| Crystal | Case | Method | Remark | Result |
|---|---|---|---|---|
| amorphous SiO2 with 2.1 OSiMe3 and 2.1 OH per nm² | O atom (in O4Ru; bonded to Ru, and to Si of the surface) of reacted RuO4 (turned into CH3O4Ru (with CH3 from the slab, on Si)), at a coverage of 0.69/nm² | r²SCAN+rVV10 | one small patch, and a learned potential made the glass; the surface is metastable, as it has a lower form; other products may be lower | d(O–Ru) 1.90 Å; oxygen–silicon bond distance to the surface 1.67 Å; height relative to the topmost heavy atom of the surface before adsorption -1.5 Å |
| pristine Ir(111) | O atom (bonded to Ru) of intact adsorbed RuO4, at a coverage of 0.98/nm² | r²SCAN+rVV10 | at best metastable, as a reacted form is lower | d(O–Ru) 1.67 Å; height relative to the topmost heavy atom of the surface before adsorption 3.7 Å |
| OH-terminated amorphous InGaZnO4 (6.9 OH nm⁻²) | O atom (bonded to Ru; one of 4 alike) of intact adsorbed RuO4, at a coverage of 0.86/nm² | r²SCAN+rVV10 | one small patch, and a learned potential made the glass; the surface is metastable, as it has a lower form | d(O–Ru) 1.69 Å; height relative to the topmost heavy atom of the surface before adsorption 0.7 Å |
| Ru(0001), with a quarter layer of O in hcp hollows (2×2) | O atom (bonded to Ru, and to 2 Ru of the surface) of intact adsorbed RuO4, coverage 0.99 per nm² | r²SCAN+rVV10 | partly dissociated, with a bond stretched by over 18%; at best metastable, as a reacted form is lower | d(O–Ru) 1.94 Å; shortest O(adsorbate)–Ru(surface) bond length 2.08 Å; d_max(O–Ru) to the surface 2.09 Å; height relative to the topmost heavy atom of the surface before adsorption 0.5 Å |
| bare Rh(111) | O atom (in O3Ru; bonded to Ru, and to Rh of the surface; one of 2 alike) of reacted RuO4 (split into O3Ru (on Rh) and O (on Rh)), coverage 1.01 per nm² | r²SCAN+rVV10 | other products may be lower | d(O–Ru) 1.80 Å; oxygen–rhodium bond distance to the surface 1.97 Å; height relative to the topmost heavy atom of the surface before adsorption 2.1 Å |
| pristine Cu(111) | O atom (bonded to Ru) of intact adsorbed RuO4, at a coverage of 1.14/nm² | r²SCAN+rVV10 | - | d(O–Ru) 1.66 Å; height relative to the topmost heavy atom of the surface before adsorption 4.2 Å |
| fluorinated monoclinic HfO2(-111), with 18.3 F per nm² | O atom (bonded to Ru; one of 3 alike) of intact adsorbed RuO4, coverage 0.76 per nm² | r²SCAN+rVV10 | the surface is metastable, as it has a lower form; a bond of the surface opens | d(O–Ru) 1.67 Å; height relative to the topmost heavy atom of the surface before adsorption 2.7 Å |